Relaxed structures from a DFT study of these cases:
- tricarbonyl(trimethylenemethane)ruthenium adsorbed on a full inhibitor layer of (dimethylamino)dimethyl(octyl)silane (bound by SiMe2(nOct)(NMe2) + H* → SiC10H23* + C2H7N; 2.8 per nm²) on amorphous SiO2 with 4.1 OH per nm²
- the reaction O-H* + Ru(tmm)(CO)3 → O-Ru(CO)3(tmm·H)* (Ru(tmm)(CO)3 = tricarbonyl(trimethylenemethane)ruthenium) at a full inhibitor layer of (dimethylamino)dimethyl(octyl)silane (bound by SiMe2(nOct)(NMe2) + H* → SiC10H23* + C2H7N; 2.8 per nm²) on amorphous SiO2 with 4.1 OH per nm²
- the reaction Ru(tmm)(CO)3 → Ru(tmm)(CO)2* + CO (Ru(tmm)(CO)3 = tricarbonyl(trimethylenemethane)ruthenium) at a full inhibitor layer of (dimethylamino)dimethyl(octyl)silane (bound by SiMe2(nOct)(NMe2) + H* → SiC10H23* + C2H7N; 2.8 per nm²) on amorphous SiO2 with 4.1 OH per nm²
- tricarbonyl(trimethylenemethane)ruthenium adsorbed on a full inhibitor layer of (dimethylamino)dimethyl(octyl)silane (bound by SiMe2(nOct)(NMe2) + H* → SiC10H23* + C2H7N; 2.8 per nm²), less one molecule per cell, on amorphous SiO2 with 4.1 OH per nm²
- the reaction O-H* + Ru(tmm)(CO)3 → O-Ru(CO)3(tmm·H)* (Ru(tmm)(CO)3 = tricarbonyl(trimethylenemethane)ruthenium) at a full inhibitor layer of (dimethylamino)dimethyl(octyl)silane (bound by SiMe2(nOct)(NMe2) + H* → SiC10H23* + C2H7N; 2.8 per nm²), less one molecule per cell, on amorphous SiO2 with 4.1 OH per nm²
- the reaction Ru(tmm)(CO)3 → Ru(tmm)(CO)2* + CO (Ru(tmm)(CO)3 = tricarbonyl(trimethylenemethane)ruthenium) at a full inhibitor layer of (dimethylamino)dimethyl(octyl)silane (bound by SiMe2(nOct)(NMe2) + H* → SiC10H23* + C2H7N; 2.8 per nm²), less one molecule per cell, on amorphous SiO2 with 4.1 OH per nm²

They can include metastable forms and reference structures, such as a clean host or a free molecule. Learned potentials proposed many of the starting structures, and made any amorphous part.

A slab (C30H78O60Si32), relaxed in r2SCAN+rVV10 with the first 34 atoms held:
200
Lattice="12.0481 0 0 -0.1842 12.0409 0 0 0 32.5" pbc="T T F"
H 6.495 8.504 6
H 1.397 2.37 6.221
H 5.891 4.253 6.189
H 11.44 11.547 6.236
O 0.269 11.591 6.618
O 0.771 2.226 6.933
O 8.161 3.645 7.092
H 10.633 4.226 7.212
Si 6.606 3.958 7.436
Si 6.571 8.685 7.449
Si 0.771 0.764 7.654
O 7.192 10.182 7.744
H 2.94 4.14 7.884
Si 9.444 3.98 8.027
O 5.941 2.668 8.148
O 7.549 7.546 8.092
O 5.076 8.57 8.086
O 2.237 0.405 8.21
O 6.488 5.182 8.481
O 9.145 0.083 8.704
O 11.695 0.874 8.784
O 9.067 5.368 8.81
O 3.884 10.753 8.875
O 9.703 2.679 8.951
Si 7.654 6.183 8.968
Si 7.948 10.878 9.001
Si 3.326 0.06 9.347
Si 10.2 1.178 9.301
Si 4.285 9.267 9.312
O 8.806 9.659 9.647
O 2.968 8.441 9.835
O 6.863 11.426 10.101
O 5.329 9.28 10.562
O 2.308 11.819 10.685
Si 3.013 4.298 9.333
O 3.033 5.895 9.463
O 4.475 1.16 9.662
Si 5.37 2.512 9.672
O 4.375 3.735 9.992
O 1.79 3.631 10.168
O 7.296 6.444 10.522
Si 2.863 7.022 10.574
O 6.533 2.635 10.814
O 10.341 1.091 10.904
Si 9.199 9.467 11.208
O 1.421 6.794 11.283
O 10.695 9.984 11.434
O 11.721 3.261 11.581
O 4.139 7.036 11.59
Si 1.286 3.326 11.68
O 9.006 7.952 11.715
Si 7.107 11.471 11.715
O 9.046 3.156 11.834
Si 4.969 8.408 11.918
O 7.943 0.853 12.038
Si 10.455 2.329 11.954
Si 7.599 2.425 12.028
Si 7.659 7.079 11.952
Si 1.997 0.309 12.121
O 8.181 10.345 12.093
O 1.969 1.941 12.212
O 0.308 11.838 12.299
O 6.411 7.982 12.518
O 1.666 4.585 12.67
Si 1.162 6.135 12.743
Si 11.446 10.589 12.725
O 5.873 11.286 12.751
O 3.971 9.262 12.86
O 7.969 5.966 13.076
O 0.335 9.358 13.209
O 11.684 6.208 13.306
O 2.726 11.637 13.256
O 10.757 1.774 13.436
O 7.093 2.742 13.537
O 1.942 7.17 13.746
O 10.393 11.172 13.814
Si 3.351 10.306 13.937
Si 1.162 8.507 14.304
Si 5.943 11.264 14.408
Si 10.29 0.61 14.466
Si 8.333 6.191 14.643
O 8.738 0.921 14.754
Si 11.213 6.659 14.814
O 9.67 7.11 14.754
H 7.149 9.399 14.781
Si 7.388 1.816 14.872
H 4.337 5.48 14.904
O 2.273 9.519 14.873
O 4.52 10.726 14.938
O 6.22 0.713 14.983
O 7.145 10.344 14.965
H 5.59 4.311 15.335
O 0.054 7.927 15.338
O 8.709 4.766 15.351
O 7.117 6.929 15.376
H 1.745 3.389 15.717
H 9.633 4.71 15.654
C 4.95 5.102 15.728
O 11.123 0.702 15.835
O 11.39 5.412 15.826
H 4.253 8.198 15.894
H 7.79 3.557 16.102
O 7.34 2.699 16.213
H 2.243 6.325 16.193
H 10.091 9.71 16.35
H 0.325 2.56 16.356
H 4.283 4.639 16.459
Si 5.938 6.489 16.479
C 1.097 3.292 16.594
H 1.048 10.978 16.662
C 4.893 7.99 16.753
H 8.739 10.755 16.772
H 5.495 8.882 16.94
Si 0.394 4.942 17.059
C 9.736 10.437 17.085
C 1.775 6.185 17.17
Si 10.899 11.877 17.262
H 1.71 2.888 17.406
H 1.446 7.159 17.534
H 4.237 7.844 17.615
C 0.586 11.278 17.61
H 8.684 7.08 17.749
H 2.555 5.819 17.842
H 2.572 9.471 17.917
H 1.375 0.071 17.984
H 7.266 5.048 18.024
H 9.636 9.917 18.041
C 6.81 6.044 18.073
H 0.042 9.272 18.159
H 10.519 4.183 18.328
H 9.483 1.367 18.367
H 7.427 8.099 18.402
C 7.857 7.092 18.473
C 10.488 0.998 18.59
C 11.316 4.905 18.554
H 10.82 5.885 18.574
C 0.632 10.093 18.584
H 11.153 1.86 18.683
H 6.04 5.982 18.854
C 2.044 9.585 18.872
H 4.788 10.092 18.925
H 1.99 8.581 19.315
H 10.321 7.861 19.544
H 0.141 10.355 19.53
H 2.862 11.502 19.454
H 10.454 0.499 19.562
H 1.793 5.543 19.798
C 2.869 10.464 19.803
C 11.902 4.618 19.942
C 8.417 6.906 19.878
C 4.311 9.98 19.905
H 0.309 3.621 19.966
H 8.838 5.897 19.977
H 7.036 10.461 19.958
H 4.315 8.902 20.119
H 9.057 8.947 20.08
H 0.499 6.659 20.171
C 9.473 7.944 20.237
C 0.881 5.653 20.391
H 7.592 6.96 20.6
H 11.085 4.589 20.674
H 3.733 6.269 20.659
H 5.909 4.741 20.81
H 2.405 10.469 20.799
H 5.107 11.778 20.785
C 6.605 10.24 20.942
H 6.639 9.149 21.049
C 5.15 10.695 20.954
H -0.109 8.62 21.306
C 9.976 7.838 21.67
H 10.759 9.842 21.727
H 3.692 4.083 21.808
C 3.724 6.241 21.756
C 5.747 4.706 21.89
C 1.23 5.572 21.871
H 10.334 6.818 21.859
H 4.72 10.522 21.949
H 7.438 11.977 21.938
H 2.034 7.563 21.967
C 11.096 8.827 21.977
H 8.488 10.56 21.984
C 7.448 10.888 22.031
H 1.529 4.549 22.125
H 4.405 7.04 22.077
H 6.119 3.745 22.249
C 4.277 4.902 22.237
H 6.362 5.491 22.337
C 2.325 6.556 22.289
H 9.133 7.998 22.351
H 0.327 5.772 22.457
H 7.066 10.637 23.024
H 4.144 4.834 23.323
H 2.376 6.591 23.383
C 11.584 8.806 23.423
H 0.438 9.421 23.502
H 11.889 7.787 23.686
H 10.224 10.32 24.173
H 9.661 8.671 24.443
C 10.549 9.306 24.424
H 10.956 9.329 25.437

A slab (C37H84O63RuSi32), relaxed in r2SCAN+rVV10 with the first 34 atoms held:
217
Lattice="12.0481 0 0 -0.1842 12.0409 0 0 0 32.5" pbc="T T F"
H 6.495 8.504 6
H 1.397 2.37 6.221
H 5.891 4.253 6.189
H 11.44 11.547 6.236
O 0.269 11.591 6.618
O 0.771 2.226 6.933
O 8.161 3.645 7.092
H 10.633 4.226 7.212
Si 6.606 3.958 7.436
Si 6.571 8.685 7.449
Si 0.771 0.764 7.654
O 7.192 10.182 7.744
H 2.94 4.14 7.884
Si 9.444 3.98 8.027
O 5.941 2.668 8.148
O 7.549 7.546 8.092
O 5.076 8.57 8.086
O 2.237 0.405 8.21
O 6.488 5.182 8.481
O 9.145 0.083 8.704
O 11.695 0.874 8.784
O 9.067 5.368 8.81
O 3.884 10.753 8.875
O 9.703 2.679 8.951
Si 7.654 6.183 8.968
Si 7.948 10.878 9.001
Si 3.326 0.06 9.347
Si 10.2 1.178 9.301
Si 4.285 9.267 9.312
O 8.806 9.659 9.647
O 2.968 8.441 9.835
O 6.863 11.426 10.101
O 5.329 9.28 10.562
O 2.308 11.819 10.685
Si 3.017 4.296 9.329
O 3.034 5.894 9.45
O 4.474 1.161 9.662
Si 5.368 2.513 9.672
O 4.381 3.74 9.987
O 1.794 3.617 10.154
O 7.296 6.431 10.528
Si 2.861 7.017 10.564
O 6.534 2.621 10.813
O 10.33 1.089 10.908
Si 9.196 9.459 11.21
O 1.415 6.78 11.261
O 11.708 3.273 11.549
O 10.69 9.961 11.478
O 4.136 7.03 11.581
Si 1.274 3.321 11.661
O 8.992 7.946 11.712
Si 7.107 11.468 11.71
O 9.039 3.157 11.813
Si 10.451 2.339 11.945
Si 4.956 8.407 11.912
Si 7.596 2.431 12.027
Si 7.642 7.082 11.957
Si 1.973 0.287 12.121
O 7.918 0.851 12.093
O 8.185 10.349 12.089
O 1.913 1.918 12.199
O 0.299 11.792 12.319
O 6.396 7.991 12.512
O 1.67 4.573 12.649
Si 1.171 6.128 12.727
O 5.856 11.247 12.716
O 3.949 9.258 12.846
Si 11.402 10.583 12.785
O 7.934 6.004 13.122
O 11.698 6.182 13.295
O 2.712 11.631 13.26
O 10.753 1.814 13.438
O 0.235 9.348 13.355
O 7.122 2.79 13.542
C 4.168 2.951 13.625
O 1.954 7.177 13.708
O 10.336 11.239 13.823
Si 3.337 10.293 13.933
Si 1.16 8.466 14.35
Si 5.951 11.232 14.365
Si 10.306 0.676 14.505
O 3.844 2.578 14.638
Si 8.305 6.297 14.678
Si 11.234 6.578 14.82
O 9.713 7.099 14.751
O 6.254 0.697 14.898
O 8.78 1.066 14.884
Si 7.368 1.848 14.862
H 4.582 5.884 14.867
H 7.156 9.381 14.875
O 2.279 9.496 14.882
O 7.163 10.345 14.939
O 4.524 10.728 14.912
O 7.17 7.189 15.377
O 0.134 7.779 15.404
O 8.514 4.87 15.46
H 9.435 4.725 15.739
O 11.182 0.736 15.848
H 5.354 4.575 15.78
O 11.325 5.282 15.76
C 4.898 5.564 15.866
H 0.716 2.57 16.127
H 7.54 3.637 16.13
H 1.981 3.811 16.148
H 10.439 9.632 16.058
O 7.118 2.753 16.196
H 4.39 8.639 16.21
H 4.002 5.453 16.481
Si 6.049 6.837 16.584
H 9 10.518 16.556
H 1.357 11.334 16.641
H 4.652 0.449 16.671
C 1.163 3.369 16.722
C 10.021 10.259 16.848
C 5.114 8.376 16.979
Si 11.973 4.668 17.185
H 5.747 9.247 17.161
Si 11.036 11.781 17.199
H 6.822 11.688 17.276
H 9.982 3.217 17.488
H 1.607 2.918 17.614
H 0.486 9.22 17.576
C 0.767 11.347 17.565
C 4.577 0.801 17.689
H 8.94 7.222 17.748
H 1.735 6.217 17.78
H 9.961 9.651 17.754
H 4.552 8.185 17.896
H 2.993 9.935 17.867
H 3.597 1.133 18.01
H 7.4 5.308 18.021
C 10.466 4.021 18.052
C 6.998 6.322 18.106
H 1.39 0.091 18.192
H 9.739 4.828 18.186
C 0.745 5.999 18.203
H 0.184 6.94 18.168
C 6.824 0.038 18.272
Ru 6.226 2.223 18.303
C 0.882 9.981 18.255
H 7.755 8.343 18.368
H 9.494 1.019 18.461
C 8.114 7.311 18.468
C 5.04 3.644 18.567
C 5.487 0.332 18.676
C 10.491 0.62 18.663
H 2.387 8.506 18.679
C 2.306 9.598 18.651
O 4.212 4.393 18.871
H 6.274 6.278 18.932
H 11.126 1.438 19.006
H 10.679 3.626 19.045
H 7.359 11.798 19.032
H 0.238 9.947 19.145
C 7.586 2.933 19.391
H 4.862 9.96 19.539
H 10.216 11.949 19.49
H 10.604 7.971 19.62
H 1.259 4.485 19.676
C 0.888 5.518 19.655
C 5.422 1.079 19.913
C 8.64 7.12 19.885
H 9.003 6.093 20.016
C 2.776 10.142 19.995
H 2.766 11.239 19.985
H 11.943 5.489 20.119
H 2.826 6.319 20.108
H 9.37 9.132 20.082
O 8.273 3.291 20.246
H 4.452 1.41 20.268
C 9.729 8.11 20.27
H 4.185 8.554 20.336
C 4.178 9.653 20.338
C 1.813 6.363 20.522
H 1.5 7.413 20.478
H 7.798 7.229 20.578
H 6.142 0.851 20.692
H 2.075 9.834 20.782
H 6.756 10.235 20.984
H 0.053 8.841 21.427
H 4.591 6.494 21.658
C 10.157 7.998 21.728
C 4.726 10.151 21.667
H 4.59 11.236 21.736
H 6.336 8.731 21.774
C 6.204 9.818 21.836
H 10.512 6.978 21.928
H 10.888 10.013 21.903
H 2.002 4.816 22.003
C 1.803 5.895 21.972
C 11.249 8.994 22.099
H 0.79 6.027 22.368
H 9.277 8.143 22.364
H 7.017 6.576 22.536
H 4.151 9.721 22.497
H 4.319 5.096 22.678
C 4.253 6.192 22.657
H 2.704 7.693 22.752
C 2.802 6.607 22.879
C 6.803 10.335 23.136
H 7.863 10.088 23.219
H 6.708 11.423 23.204
C 6.639 6.315 23.528
C 11.731 8.902 23.544
H 6.724 5.23 23.629
C 5.197 6.77 23.704
H 0.039 7.884 23.74
H 5.145 7.863 23.669
H 0.552 9.556 23.67
H 2.542 6.401 23.924
H 6.294 9.908 24.004
H 7.301 6.773 24.266
H 10.291 10.288 24.385
H 9.815 8.597 24.537
C 10.667 9.278 24.569
H 4.842 6.483 24.701
H 11.068 9.253 25.583

A slab (C36H84O62RuSi32), relaxed in r2SCAN+rVV10 with the first 34 atoms held:
215
Lattice="12.0481 0 0 -0.1842 12.0409 0 0 0 32.5" pbc="T T F"
H 6.495 8.504 6
H 1.397 2.37 6.221
H 5.891 4.253 6.189
H 11.44 11.547 6.236
O 0.269 11.591 6.618
O 0.771 2.226 6.933
O 8.161 3.645 7.092
H 10.633 4.226 7.212
Si 6.606 3.958 7.436
Si 6.571 8.685 7.449
Si 0.771 0.764 7.654
O 7.192 10.182 7.744
H 2.94 4.14 7.884
Si 9.444 3.98 8.027
O 5.941 2.668 8.148
O 7.549 7.546 8.092
O 5.076 8.57 8.086
O 2.237 0.405 8.21
O 6.488 5.182 8.481
O 9.145 0.083 8.704
O 11.695 0.874 8.784
O 9.067 5.368 8.81
O 3.884 10.753 8.875
O 9.703 2.679 8.951
Si 7.654 6.183 8.968
Si 7.948 10.878 9.001
Si 3.326 0.06 9.347
Si 10.2 1.178 9.301
Si 4.285 9.267 9.312
O 8.806 9.659 9.647
O 2.968 8.441 9.835
O 6.863 11.426 10.101
O 5.329 9.28 10.562
O 2.308 11.819 10.685
Si 3.014 4.293 9.33
O 3.037 5.891 9.446
O 4.476 1.159 9.661
Si 5.368 2.511 9.67
O 4.378 3.736 9.993
O 1.795 3.614 10.161
O 7.295 6.437 10.524
Si 2.864 7.015 10.56
O 6.536 2.625 10.807
O 10.328 1.089 10.909
Si 9.198 9.464 11.211
O 1.418 6.779 11.252
O 10.69 9.978 11.475
O 11.723 3.252 11.57
O 4.142 7.024 11.573
Si 1.289 3.314 11.675
O 8.997 7.949 11.712
Si 7.103 11.466 11.71
O 9.041 3.153 11.825
Si 4.96 8.401 11.91
Si 10.453 2.331 11.956
Si 7.593 2.431 12.026
Si 7.648 7.082 11.953
Si 1.987 0.291 12.127
O 7.911 0.851 12.09
O 8.182 10.349 12.089
O 1.957 1.924 12.214
O 0.304 11.811 12.328
O 6.402 7.988 12.511
O 1.679 4.577 12.651
Si 1.168 6.127 12.717
O 5.85 11.242 12.713
O 3.948 9.243 12.846
Si 11.404 10.598 12.783
O 7.942 5.984 13.097
O 11.689 6.188 13.27
O 0.234 9.359 13.348
O 2.716 11.616 13.261
O 10.741 1.809 13.453
O 7.082 2.792 13.528
O 1.944 7.178 13.702
O 10.332 11.24 13.823
Si 3.334 10.276 13.934
Si 1.149 8.465 14.343
Si 5.936 11.236 14.362
Si 10.274 0.67 14.511
Si 8.301 6.254 14.66
O 9.697 7.077 14.744
Si 7.33 1.849 14.848
Si 11.224 6.571 14.797
O 6.207 0.707 14.889
O 8.739 1.058 14.856
H 4.505 5.824 14.855
H 7.165 9.405 14.859
O 2.272 9.485 14.882
O 7.162 10.368 14.939
O 4.523 10.702 14.915
O 8.533 4.821 15.425
O 7.144 7.113 15.359
O 0.114 7.776 15.388
H 5.331 4.485 15.668
H 9.458 4.683 15.693
O 11.329 5.265 15.721
C 4.87 5.463 15.822
O 11.121 0.728 15.874
H 1.97 3.799 15.881
H 0.752 2.516 16.006
H 10.394 9.616 16.023
H 7.542 3.614 16.141
H 4.353 8.529 16.149
O 7.1 2.74 16.195
C 1.226 3.342 16.54
H 4.003 5.316 16.47
Si 6.016 6.739 16.549
H 8.962 10.49 16.557
H 1.31 11.263 16.593
H 4.635 0.392 16.7
C 9.987 10.225 16.831
C 5.06 8.267 16.935
Si -0.015 4.605 17.097
H 5.684 9.142 17.133
Si 11.004 11.74 17.2
H 6.821 11.638 17.254
H 1.767 2.926 17.396
H 10.084 3.101 17.4
C 0.74 11.301 17.528
H 0.435 9.179 17.585
C 4.584 0.748 17.719
H 1.793 6.154 17.713
H 8.9 7.162 17.684
H 9.938 9.598 17.725
H 4.476 8.073 17.837
H 2.959 9.877 17.828
C 10.558 3.902 17.976
H 7.387 5.228 17.989
H 1.385 0.053 18.131
H 3.611 1.074 18.065
H 9.817 4.692 18.136
C 0.81 5.916 18.139
C 6.974 6.238 18.072
H 0.238 6.85 18.128
C 0.853 9.947 18.243
Ru 6.242 2.171 18.303
H 7.716 8.265 18.342
C 6.659 12.028 18.253
C 8.088 7.234 18.421
H 9.5 0.971 18.52
C 5.053 3.586 18.584
C 2.279 9.551 18.621
C 5.516 0.278 18.686
C 10.484 0.536 18.703
H 2.347 8.458 18.651
O 4.222 4.329 18.896
H 6.259 6.192 18.904
H 10.791 3.493 18.958
H 7.394 11.745 18.998
H 11.141 1.318 19.084
H 0.225 9.938 19.144
C 7.625 2.886 19.36
H 10.59 7.917 19.536
H 4.85 9.891 19.475
H 10.189 11.829 19.496
H 1.374 4.389 19.579
C 0.968 5.409 19.58
C 8.645 7.029 19.825
C 5.472 1.018 19.927
H 9.027 6.006 19.93
H -0.024 5.338 20.044
H 9.349 9.048 20.049
C 2.772 10.089 19.959
H 2.772 11.186 19.951
H 2.877 6.269 20.053
O 8.335 3.25 20.194
C 9.727 8.028 20.207
H 4.507 1.345 20.301
H 4.17 8.486 20.27
C 4.174 9.585 20.281
H 1.512 7.305 20.448
C 1.863 6.266 20.466
H 7.816 7.111 20.537
H 6.208 0.791 20.69
H 2.079 9.786 20.756
H 6.766 10.115 20.896
H 0.06 8.777 21.34
H 4.647 6.431 21.619
C 4.745 10.066 21.607
C 10.186 7.889 21.653
H 6.329 8.619 21.692
H 4.627 11.153 21.685
H 10.565 6.872 21.82
C 6.219 9.708 21.756
H 2.106 4.691 21.91
C 1.872 5.763 21.905
H 10.883 9.914 21.868
C 11.265 8.896 22.03
H 0.855 5.852 22.304
H 9.316 8 22.31
H 4.173 9.638 22.441
H 7.07 6.553 22.53
H 4.402 5.015 22.62
C 4.31 6.108 22.612
H 2.724 7.571 22.718
C 2.847 6.486 22.83
C 6.846 10.215 23.046
H 7.901 9.939 23.117
H 6.781 11.304 23.111
C 6.684 6.271 23.512
C 11.772 8.773 23.465
H 6.788 5.187 23.599
H 0.09 7.754 23.63
H 5.157 7.788 23.649
H 0.59 9.431 23.593
C 5.231 6.696 23.675
H 2.586 6.259 23.87
H 6.337 9.805 23.922
H 7.326 6.731 24.265
H 10.343 10.132 24.369
H 9.87 8.436 24.474
C 10.723 9.117 24.516
H 4.87 6.392 24.664
H 11.138 9.06 25.523
